According to r2SCAN+rVV10, C7H3N2O6Rb (C2/c, monoclinic) has a DOS effective mass md* of the conduction band of 3.4 m_e, an effective density of states in the conduction band at 300 K of 1.6e+20 cm⁻³, an energy separation between the two lowest conduction bands of 0.21 eV, an effective hole mass of 42 m_e, a hole DOS effective mass of 23 m_e and a VB effective density of states at 300 K of 2.7e+21 cm⁻³.
According to r2SCAN+rVV10, C26H26Br2O2P2 (P-1) has a DOS effective mass md* of the conduction band of 5.4 m_e, an effective density of states in the conduction band at 300 K of 3.2e+20 cm⁻³, an energy separation between the two lowest conduction bands of 0.00 eV, a hole DOS effective mass of 18 m_e, a VB effective density of states at 300 K of 1.9e+21 cm⁻³ and a ΔE(VB1–VB2) of 0.04 eV.
According to r2SCAN+rVV10, CsNbOBr4 (C2, monoclinic) has a DOS effective mass md* of the conduction band of 6.4 m_e, an effective density of states in the conduction band at 300 K of 4.1e+20 cm⁻³, an energy separation between the two lowest conduction bands of 0.66 eV, an effective hole mass of 3.3 m_e, a hole DOS effective mass of 4.2 m_e and a VB effective density of states at 300 K of 2.2e+20 cm⁻³.
According to r2SCAN, Sr2Zn3O5 (Immm) has a DOS effective mass md* of the conduction band of 0.33 m_e, an effective density of states in the conduction band at 300 K of 4.8e+18 cm⁻³, an energy separation between the two lowest conduction bands of 2.46 eV, an effective hole mass of 1.4 m_e, a hole DOS effective mass of 4.1 m_e and a VB effective density of states at 300 K of 2.1e+20 cm⁻³.
At the r2SCAN level, half-Heusler TiNiGe shows a DOS effective mass md* of the conduction band of 2.4 m_e, an effective density of states in the conduction band at 300 K of 9.6e+19 cm⁻³, an energy separation between the two lowest conduction bands of 0.72 eV, an effective hole mass of 1.2 m_e, a hole DOS effective mass of 4.6 m_e and a VB effective density of states at 300 K of 2.5e+20 cm⁻³.
At the r2SCAN+rVV10 level, C12H8F12I2N2 (P-1, triclinic) shows a DOS effective mass md* of the conduction band of 8.7 m_e, an effective density of states in the conduction band at 300 K of 6.5e+20 cm⁻³, an energy separation between the two lowest conduction bands of 0.22 eV, an effective hole mass of 36 m_e, a hole DOS effective mass of 17 m_e and a VB effective density of states at 300 K of 1.7e+21 cm⁻³.
At the r2SCAN+rVV10 level, C12H10HgSe2 (P2_1/c, monoclinic) shows a DOS effective mass md* of the conduction band of 3.2 m_e, an effective density of states in the conduction band at 300 K of 1.4e+20 cm⁻³, an energy separation between the two lowest conduction bands of 0.20 eV, an effective hole mass of 1.8 m_e, a hole DOS effective mass of 4.0 m_e and a VB effective density of states at 300 K of 2e+20 cm⁻³.
At the r2SCAN+rVV10 level, Ba3Bi4 (Fdd2, orthorhombic) shows a DOS effective mass md* of the conduction band of 0.24 m_e, an effective density of states in the conduction band at 300 K of 3e+18 cm⁻³, an energy separation between the two lowest conduction bands of 0.23 eV, an effective hole mass of 1.1 m_e, a hole DOS effective mass of 3.8 m_e and a VB effective density of states at 300 K of 1.9e+20 cm⁻³.
At the r2SCAN+rVV10 level, CuHAsO4·H2O (P-1, triclinic) shows a DOS effective mass md* of the conduction band of 12 m_e, an effective density of states in the conduction band at 300 K of 1e+21 cm⁻³, a separation between the lowest conduction band and the next one of the same spin of 0.07 eV, a hole DOS effective mass of 12 m_e, a VB effective density of states at 300 K of 1.1e+21 cm⁻³ and a separation of the two highest valence bands in the VBM spin channel of 0.02 eV.
According to r2SCAN+rVV10, CsErNb6Br18 (P-31c, trigonal) has a DOS effective mass md* of the conduction band of 9.7 m_e, an effective density of states in the conduction band at 300 K of 7.5e+20 cm⁻³, an energy separation between the two lowest conduction bands of 0.00 eV, an effective hole mass of 2.1 m_e, a hole DOS effective mass of 3.8 m_e and a VB effective density of states at 300 K of 1.9e+20 cm⁻³.
At the r2SCAN level, smithite (AgAsS2) (C2/c) shows a DOS effective mass md* of the conduction band of 3.1 m_e, an effective density of states in the conduction band at 300 K of 1.4e+20 cm⁻³, an energy separation between the two lowest conduction bands of 0.00 eV, an effective hole mass of 2.3 m_e, a hole DOS effective mass of 2.8 m_e and a VB effective density of states at 300 K of 1.2e+20 cm⁻³.
According to r2SCAN+rVV10, YbOBr (P4/nmm) has a DOS effective mass md* of the conduction band of 6.3 m_e, an effective density of states in the conduction band at 300 K of 3.9e+20 cm⁻³, a separation between the lowest conduction band and the next one of the same spin of 0.00 eV, an opposite-spin CB edge relative to the overall CB minimum of 4.36 eV, an effective hole mass of 2.3 m_e and a hole DOS effective mass of 2.4 m_e.
According to r2SCAN, Re4Ge7 (P-4c2, tetragonal) has a DOS effective mass md* of the conduction band of 4.2 m_e, an effective density of states in the conduction band at 300 K of 2.2e+20 cm⁻³, an energy separation between the two lowest conduction bands of 0.00 eV, an effective hole mass of 1.1 m_e, a hole DOS effective mass of 1.3 m_e and a VB effective density of states at 300 K of 3.6e+19 cm⁻³.
According to r2SCAN, Ba2Sb2O5 (Pnma) has a DOS effective mass md* of the conduction band of 2.7 m_e, an effective density of states in the conduction band at 300 K of 1.1e+20 cm⁻³, an energy separation between the two lowest conduction bands of 0.00 eV, an effective hole mass of 1.7 m_e, a hole DOS effective mass of 4.0 m_e and a VB effective density of states at 300 K of 2e+20 cm⁻³.
At the r2SCAN+rVV10 level, RbLiPr2S4 (Cmcm, orthorhombic) shows a DOS effective mass md* of the conduction band of 0.73 m_e, an effective density of states in the conduction band at 300 K of 1.6e+19 cm⁻³, an energy separation between the two lowest conduction bands of 0.00 eV, an effective hole mass of 1.7 m_e, a hole DOS effective mass of 4.4 m_e and a VB effective density of states at 300 K of 2.3e+20 cm⁻³.
According to r2SCAN+U, K3Ni2SbO6 (C2/m, monoclinic) has a DOS effective mass md* of the conduction band of 0.42 m_e, an effective density of states in the conduction band at 300 K of 6.9e+18 cm⁻³, a separation between the lowest conduction band and the next one of the same spin of 0.77 eV, an effective hole mass of 7.8 m_e, a hole DOS effective mass of 9.0 m_e and a VB effective density of states at 300 K of 6.7e+20 cm⁻³.
According to r2SCAN+U, Sr3CaMn2O8 (P4mm, tetragonal) has a DOS effective mass md* of the conduction band of 1.4 m_e, an effective density of states in the conduction band at 300 K of 4.1e+19 cm⁻³, a separation between the lowest conduction band and the next one of the same spin of 0.01 eV, an effective hole mass of 2.1 m_e, a hole DOS effective mass of 3.8 m_e and a VB effective density of states at 300 K of 1.9e+20 cm⁻³.
Experimentally, In2Te3 (α (ordered, low-temperature), F-43m) has a hole mass of 1.1 m_e (approximate, from transport in intrinsic region). At the r2SCAN+rVV10 level, In2Te3 (Imm2) shows a DOS effective mass md* of the conduction band of 0.12 m_e, an effective density of states in the conduction band at 300 K of 1e+18 cm⁻³, an energy separation between the two lowest conduction bands of 1.41 eV, an effective hole mass of 0.63 m_e, a hole DOS effective mass of 1.3 m_e and a VB effective density of states at 300 K of 3.7e+19 cm⁻³.
At the r2SCAN+rVV10 level, C16H20O3S (Cc, monoclinic) shows a DOS effective mass md* of the conduction band of 6.2 m_e, an effective density of states in the conduction band at 300 K of 3.9e+20 cm⁻³, an energy separation between the two lowest conduction bands of 0.00 eV, an effective hole mass of 5.7 m_e, a hole DOS effective mass of 10 m_e and a VB effective density of states at 300 K of 8.4e+20 cm⁻³.
According to r2SCAN+rVV10, C10H12N4O2SZn (P-1) has a DOS effective mass md* of the conduction band of 5.3 m_e, an effective density of states in the conduction band at 300 K of 3.1e+20 cm⁻³, an energy separation between the two lowest conduction bands of 0.22 eV, an effective hole mass of 12 m_e, a hole DOS effective mass of 9.6 m_e and a VB effective density of states at 300 K of 7.5e+20 cm⁻³.
According to r2SCAN, Li5(PO4)F2 (Amm2) has a DOS effective mass md* of the conduction band of 0.70 m_e, an effective density of states in the conduction band at 300 K of 1.5e+19 cm⁻³, an energy separation between the two lowest conduction bands of 2.03 eV, an effective hole mass of 3.2 m_e, a hole DOS effective mass of 5.7 m_e and a VB effective density of states at 300 K of 3.4e+20 cm⁻³.
According to r2SCAN, ZnAl2Se4 (I-42m, tetragonal) has a DOS effective mass md* of the conduction band of 0.21 m_e, an effective density of states in the conduction band at 300 K of 2.4e+18 cm⁻³, an energy separation between the two lowest conduction bands of 0.19 eV, an effective hole mass of 0.78 m_e, a hole DOS effective mass of 3.6 m_e and a VB effective density of states at 300 K of 1.7e+20 cm⁻³.
At the r2SCAN+U level, K2MnIn2O6 (C2/m, monoclinic) shows a DOS effective mass md* of the conduction band of 11 m_e, an effective density of states in the conduction band at 300 K of 8.8e+20 cm⁻³, a separation between the lowest conduction band and the next one of the same spin of 0.00 eV, an effective hole mass of 3.9 m_e, a hole DOS effective mass of 5.4 m_e and a VB effective density of states at 300 K of 3.2e+20 cm⁻³.
At the r2SCAN+U+rVV10 level, Fe2PdBr8 (C2/m) shows a DOS effective mass md* of the conduction band of 16 m_e, an effective density of states in the conduction band at 300 K of 1.6e+21 cm⁻³, a separation between the lowest conduction band and the next one of the same spin of 0.07 eV, an effective hole mass of 15 m_e, a hole DOS effective mass of 13 m_e and a VB effective density of states at 300 K of 1.2e+21 cm⁻³.